Simulation summary

K3PaSn2Te6 (space group C2/m) was studied in r²SCAN+rVV10, where its DOS-weighted average of E − E_VBM over occupied Sn 5s states equals -5.49 eV, its per-atom electron population of the occupied Sn(5p) states equals 1.8, its per-atom electron population of the occupied Te(5s) states equals 1.7, its DOS-weighted average of E − E_VBM over occupied Te 5s states equals -10.49 eV, its per-atom electron population of the occupied Te(5p) states equals 4.6 and its DOS-weighted average of E − E_VBM over occupied Te 5p states equals -1.93 eV.

CuGaTeSe (space group I2_12_12_1) was studied in r²SCAN+rVV10, where its DOS-weighted average of E − E_VBM over occupied Te 5s states equals -11.80 eV, its per-atom electron population of the occupied Te(5p) states equals 4.4, its DOS-weighted average of E − E_VBM over occupied Te 5p states equals -3.35 eV, its per-atom electron population of the occupied Se(4p) states equals 4.6 and its DOS-weighted average of E − E_VBM over occupied Se 4p states equals -3.95 eV.

LiTl2AgSe4 (space group I-4) was studied in r²SCAN+rVV10, where its DOS-weighted average of E − E_VBM over occupied Se 4p states equals -2.21 eV.

Within r²SCAN+rVV10, MnPa2S6 (space group Pnnm) is found to have a DOS-weighted average of E − E_VBM over occupied S 3p states of -2.54 eV.